Computed values

Pd7Al3 (space group C2/m, No. 12); r²SCAN; avg. Bader vol. (Pd) 17.9 Å3; avg. Bader vol. (Al) 6.2 Å3
ThAs2 (space group Pnma); r²SCAN; centroid of the occupied As 4p PDOS (E_F = 0) -2.67 eV
BaNi6As2 (space group P4/mmm, No. 123); r²SCAN; saturation magnetization 0.16 T; spin polarization ratio at the Fermi level -21 %
SmTbEr2N4 (space group P2/m, No. 10); r²SCAN shifted to the HSE06 gap; refractive index n for 589 nm light polarised almost normal to the a–b plane 2.87; refractive index for 589 nm light polarised at an angle of 5° to the a-axis 2.88; refractive index for 589 nm light polarised parallel to the b-axis 2.88
Rb3LiMn2Br9 (space group P-3m1, No. 164); r²SCAN+U+rVV10; m(Mn) 4.30 μ_B
Sc3MgAg (space group Cmcm, No. 63); r²SCAN; magnetic moment per atom 0.32 Bohr magnetons per atom
Ba3YIn2O6 (space group P-3m1, No. 164); r²SCAN; unscreened intraband plasma energy 1.51 eV; smallest principal Drude plasma energy ħω_p 0.59 eV; energy of the lowest plasmon mode 0.87 eV; threshold photon energy ħω_ib for interband absorption 0.39 eV; optical transparency window width ΔE above the plasmon 1.61 eV; solar energy absorption of an opaque layer 84 %
V2MnIr (space group F-43m, No. 216); r²SCAN; distance between the nearest manganese and iridium atoms 2.61 Å; V–V nearest-neighbor distance 2.61 Å